{"compound": "a (11-22) grain boundary in Ru with B in hole 1", "method": "PET-MAD (a learned potential)", "average segregation energy per defect [eV]": -1.71, "grain boundary formation energy [J m-2]": -0.618, "excess volume Vex [Å]": 0.270}
{"compound": "Si hopping along Si⁴⁺-NH(for O)-Si⁴⁺ in amorphous SiO2, model G (across 21: Si-O-Si 130°)", "method": "hybrid DFT (HSE06)", "total-energy change for the migration step [eV]": -0.813, "migration barrier height ΔEm [eV]": 0.878}
{"compound": "As for Si in plane 1 (site 1, with 1 Co and 3 Si as neighbours) at a contact of amorphous Co0.50Si0.50 on Si, sample 2", "method": "r²SCAN (VASP, relaxed, force limit: 0.01)", "segregation energy relative to the bulk [eV]": -0.858, "electron barrier height shift [eV]": -0.187, "change in volume relative to the undoped structure [Å^3]": 5.39}
{"compound": "Ru(10-13) GB with S_Ru at the expanded site", "method": "PET-MAD (a learned potential)", "average segregation energy per defect [eV]": 0.0076, "grain boundary formation energy [J m-2]": 0.628, "excess volume Vex [Å]": 0.818}
{"compound": "Sb for Si in plane 1 (site 4, with 2 Ti and 2 Si as neighbours) at a contact of amorphous Ti0.50Si0.50 on Si, sample 8", "method": "a tunnelling model on HSE06 with spin–orbit coupling", "log10(ρc [Ω·cm²])": -9.25}
{"compound": "Si hopping along O-Si⁴⁺-Se(for O) at a Si(110)/SiO2 interface, model D (around 12: Si-O-Si 128° and 127°)", "method": "PET-MAD (a learned potential)", "defect formation energy relative to the atom in c-Si [eV]": 2.84, "total-energy change for the migration step [eV]": -0.397}
{"compound": "Cu Σ5(310) grain boundary with substitutional Si at the tight site", "method": "DFT (r2SCAN)", "average segregation energy per defect [eV]": -0.227, "grain boundary formation energy [J m-2]": 0.788, "excess volume Vex [Å]": 0.829, "area-specific resistance (ASR) [fΩ m²]": 0.4259}
{"compound": "Sn for Si in plane 2 (site 4, with 1 Ti and 4 Si as neighbours) at a contact of amorphous Ti0.62Si0.38 on Si, sample 2", "method": "PET-MAD (a learned potential, unrelaxed)", "segregation energy relative to the bulk [eV]": -0.44}
{"compound": "Se in a void of the film (site 1, with 2 Ti, 5 Ge and 1 Si as neighbours) at a contact of amorphous Ti0.50(Si,Ge)0.50 on Si0.5Ge0.5, wide sample 9", "method": "PET-MAD (a learned potential, unrelaxed)", "segregation energy relative to the bulk [eV]": 1.80}
{"compound": "atomic oxygen on a +5% strained Ir(111) surface", "method": "HSE06 (VASP)", "Ead of O at 1/4 ML coverage [eV]": -1.38, "energy of adsorption of additional oxygen from 1/4 up to 1/2 monolayer coverage [eV]": -1.26, "E_ads(O) from 1/2 to 1 ML [eV]": -0.811, "ΔΦ at 1/4 ML [eV]": 0.15}
{"compound": "oxygen on a monolayer of Al on Ir on Re(0001) at +2% strain", "method": "r²SCAN (VASP)", "Ead of O at 1/4 ML coverage [eV]": -4.86, "energy of adsorption of additional oxygen from 1/4 up to 1/2 monolayer coverage [eV]": -4.87, "E_ads(O) from 1/2 to 1 ML [eV]": -5.34, "perpendicular O vibrational frequency at 1/4 ML [cm-1]": 477}
{"compound": "S substituting for Si in plane 4 (site 6, 4 Si neighbors) at the a-Ti0.50Si0.50/Si interface, wide sample 8", "method": "PET-MAD (a learned potential, unrelaxed)", "segregation energy relative to the bulk [eV]": -0.422}
{"compound": "Cu Σ11(332) GB (configuration 2) with interstitial O at site 1", "method": "r²SCAN (our DFT code, relaxing)", "average segregation energy per defect [eV]": -1.23, "grain boundary formation energy [J m-2]": 0.213, "excess volume Vex [Å]": 0.413, "area-specific resistance (ASR) [fΩ m²]": 0.5338}
{"compound": "substitutional In on Si site 1 of plane 3, with 4 Si nearest neighbors, in sample 3 of an amorphous Ti0.50Si0.50 contact to Si", "method": "r²SCAN (VASP, relaxed)", "segregation energy relative to the bulk [eV]": -1.21, "electron barrier height shift [eV]": 0.313, "change in volume relative to the undoped structure [Å^3]": 9.13}
{"compound": "a Σ13(320) grain boundary in W with B in hole 1", "method": "PET-MAD (a learned potential)", "average segregation energy per defect [eV]": -3.40, "excess volume Vex [Å]": 0.364}
{"compound": "atomic oxygen on the Pd monolayer supported on Co/Ni(111)", "method": "PET-MAD (a learned potential)", "Ead of O at 1/4 ML coverage [eV]": -2.59, "energy of adsorption of additional oxygen from 1/4 up to 1/2 monolayer coverage [eV]": -0.302, "E_ads(O) from 1/2 to 1 ML [eV]": 2.47, "perpendicular O vibrational frequency at 1/4 ML [cm-1]": 345}
{"compound": "O/Ti(0001)", "method": "HSE06 (our DFT code)", "Ead of O at 1/4 ML coverage [eV]": -6.50, "energy of adsorption of additional oxygen from 1/4 up to 1/2 monolayer coverage [eV]": -6.16, "ΔΦ at 1/4 ML [eV]": -0.32}
{"compound": "Tl hopping along O-Si⁴⁺-O at a Si(001)/SiO2 interface, model A (around 30: Si-O-Si 161° and 154°) at +5.5% strain", "method": "hybrid DFT (HSE06)", "total-energy change for the migration step [eV]": 0.113, "migration barrier height ΔEm [eV]": 0.3}
{"compound": "O2 on monolayer platinum supported on iridium (111) with 1/4 monolayer of adsorbed oxygen", "method": "the mean of r²SCAN and BEEF-vdW", "ΔE‡(O2 dissociation) [eV]": 1.2, "O2 dissociative chemisorption energy [eV]": 0.169, "work function prior to adsorption of O2 [eV]": 6.05}
{"compound": "Sb for Ge in the film (site 4, with 1 Ti, 3 Ge and 1 Si as neighbours) at a contact of amorphous Ti0.50(Si,Ge)0.50 on Si0.5Ge0.5, wide sample 8", "method": "HSE06 with spin–orbit coupling", "segregation energy relative to the bulk [eV]": -1.54, "electron barrier height shift [eV]": -0.063}
{"compound": "S diffusion via the O–Si⁴⁺–O path at the SiO2/Si(001) interface (model A, around site 10, ∠Si–O–Si = 134° and 118°)", "method": "HSE06 (VASP, on a learned potential's structure)", "defect formation energy relative to the atom in c-Si [eV]": 1.36, "migration barrier height ΔEm [eV]": 1.05}
{"compound": "Se_Si in the film at the a-Ti0.50Si0.50/Si interface (wide sample 2, site 1, coordination: 2 Ti, 4 Si)", "method": "PET-MAD (a learned potential, unrelaxed)", "segregation energy relative to the bulk [eV]": -0.646}
{"compound": "substitutional B on Si site 1 of plane 2, with 4 Si nearest neighbors, in sample 1 of an amorphous Ni0.50Si0.50 contact to Si", "method": "a tunnelling model on r²SCAN (VASP, relaxed)", "log10(ρc [Ω·cm²])": -9.21}
{"compound": "Si-site Al at the junction of amorphous Ti0.50(Si,Ge)0.50 with Si0.5Ge0.5 (sample no. 11, layer 2, site no. 2, local environment: 3 Ge, 1 Si)", "method": "r²SCAN (our DFT code, unrelaxed)", "segregation energy relative to the bulk [eV]": -0.325, "electron barrier height shift [eV]": 0.775}
{"compound": "substitutional As on Si site 1 of plane 2, with 4 Si nearest neighbors, in sample 1 of an amorphous Ti0.33Si0.67 contact to Si", "method": "r²SCAN (VASP, relaxed)", "segregation energy relative to the bulk [eV]": -0.658, "electron barrier height shift [eV]": -0.271, "change in volume relative to the undoped structure [Å^3]": 1.92}
{"compound": "substitutional As at the Ge site with 1 Ti and 3 Si neighbours (site 3) in the amorphous layer of the a-Ti0.50(Si,Ge)0.50/Si0.5Ge0.5 contact (sample 7)", "method": "r²SCAN (VASP, relaxed)", "segregation energy relative to the bulk [eV]": -1.08, "electron barrier height shift [eV]": -0.116, "change in volume relative to the undoped structure [Å^3]": -0.667}
{"compound": "substitutional P on Si site 3 of plane 3, with 4 Si nearest neighbors, in sample 2 of an amorphous Co0.50Si0.50 contact to Si", "method": "HSE06 with spin–orbit coupling", "segregation energy relative to the bulk [eV]": -0.814, "electron barrier height shift [eV]": -0.747}
{"compound": "ruthenium (10-15) grain boundary co-doped with sulfur (interstitial site 2 and the tight substitutional site) and carbon (the loose substitutional site)", "method": "PET-MAD (a learned potential)", "average segregation energy per defect [eV]": -0.683, "grain boundary formation energy [J m-2]": 0.683, "excess volume Vex [Å]": 1.47}
{"compound": "O2 on the oxygen-precovered (0001) surface of ruthenium (3/4 monolayer O)", "method": "the mean of r²SCAN and BEEF-vdW", "ΔE‡(O2 dissociation) [eV]": 0.34, "O2 dissociative chemisorption energy [eV]": -2.93, "work function prior to adsorption of O2 [eV]": 6.53}
{"compound": "N migration along O-Si⁴⁺-O in a-SiO2 under +8.0% strain (model A, around site 53, Si-O-Si angles 132° and 145°)", "method": "PET-MAD (a learned potential)", "defect formation energy relative to the atom in c-Si [eV]": 2.24, "total-energy change for the migration step [eV]": 0.292}
{"compound": "As hopping along Ge(for Si⁰)-Si²⁺-O at a Si(001)/SiO2 interface, model A (entry 32: Si-Si 2.36 Å, Si-O-Si 142°) at -7.5% strain", "method": "PET-MAD (a learned potential)", "defect formation energy relative to the atom in c-Si [eV]": 3.32, "total-energy change for the migration step [eV]": 0.760}
{"compound": "O_ads on Pd(111) covered with one monolayer of Mo (strain = +1.5%)", "method": "RPA (GPAW)", "Ead of O at 1/4 ML coverage [eV]": -4.17, "energy of adsorption of additional oxygen from 1/4 up to 1/2 monolayer coverage [eV]": -4.33, "E_ads(O) from 1/2 to 1 ML [eV]": -3.94}